Formula & Case & Theory & Remark & Result \\
\hline
surface reaction MoO(CH2CHCH2)_ads → Mo(CH2CHCH2)_ads + O_ads on single-crystal Mo(111) & - & optB88-vdW//rev-vdW-DF2 & this method puts whole depositions too far uphill & reaction energy with each species adsorbed separately 0.08 eV \\
SiH3(NMe2) adsorbed on α-quartz SiO2(0001) with 9.7 F per nm² & coverage 0.70 per nm², intact & RPBE-D3//r2SCAN+rVV10 & not checked against measurements & E_ads (negative for stable adsorption) -0.26 eV \\
the gas-phase abstraction W(CH3)6 + CH3 → W(CH2)(CH3)5 + CH4 & - & ωB97X-D3(BJ) & a species has a lower, rearranged form & reaction entropy change ΔS at 298 K and a pressure of 1 bar 15.6 J/(mol K); zero-point energy correction to the reaction enthalpy 1.9 kJ mol⁻¹ \\
rutile (titanium dioxide) & point defect Pd_Ti, charge -1, spin 1/2, about D2h symmetry, nucleus: Pd with 6 O at 2.02 to 2.11 Å, part of the defect and with the most spin & r2SCAN on HSE06 geometries & transition-metal guests' couplings missed their lab check; the orbital term is left out, and may be large & axial term (A∥ − a)/2 of the hyperfine interaction with the palladium-105 nucleus -31.9 MHz \\
a-SrTiO3 & reaction Sr-O + H2 → Sr-H + H-O of one molecule with one Sr-O bond, at one 2.55 Å bond picked for a low transition state, with the attacked Sr bonded to 8 O, and the leaving O to 2 Ti and 2 Sr at angles of 99°, 118° and 155° to the bond, in the product & r2SCAN+rVV10 & a learned potential made the glass; other bonds change too; reducing the cations instead may be far more favourable; the attacked bond doesn't fully break & distance of the departing oxygen atom from the attacked strontium atom 2.75 angstrom; Sr–H distance (attacked atom to the molecule's attacking atom) 2.43 angstrom; distance d(H–H) between the molecule's attacking atom and the atom being transferred 2.91 angstrom; distance between the leaving O and the transferred H 0.99 angstrom \\
oxidative reaction of the HO2⁻ ion with the Ge–Ge linkage of GeH2(GeH3)–GeH3 (a molecular model of germanium) in aqueous medium & 6 further explicit waters, etchant at 1 mol/L, one-step oxidation & r2SCAN-D4/SMD//B3LYP-D4 & this method missed its lab check & ΔG_RC relative to isolated reactants (T = 25 °C) 22.0 kJ mol⁻¹; G_TS − G_reactants (separated reactants) for making 2 Ge-O bonds and breaking Ge-Ge and O-O, at 25 °C 85.3 kJ mol⁻¹; free energy of the product complex with respect to the isolated reactants at 25 °C -318.5 kJ mol⁻¹ \\
amorphous phase of In-Ga-Zn-O with 2:1:1 cation stoichiometry & In atom (bonded to 5 O; 3.92 Å from the defect) at an O vacancy holding one H (charge +1; as H on metal; the missing O was bonded to 1 In and 2 Ga; nearest metals Ga at 1.7 Å, Ga at 2.2 Å, In at 2.3 Å, In at 3.0 Å and Zn at 3.4 Å) & r²SCAN & not checked against measurements; a learned potential made the glass; without the cell's charged background, about 0.2 eV higher per unit of positive charge; with the core hole its sign may differ & initial-state chemical shift of the In 1s binding energy from its mean in the defect-free film 0.42 eV; change in the atom's initial-state In 1s binding energy on introducing the defect -0.01 eV \\
hydroxylated (-111) surface of monoclinic HfO2 with 2.3 terminal OH/nm² and 2.3 bridging OH/nm² & band of the Si-C stretch of CH3 bonded to Si (mixed with the rock of CH3 bonded to Si; 2 modes per cell) at the reacting site after the step O-H* + SiMe2(NMe2)2 → O-SiMe2(NMe2)* + HNMe2, 1.3 nm² cell & r2SCAN+rVV10 & the product may have lower forms & proportion of the band due to the named motion 58 % \\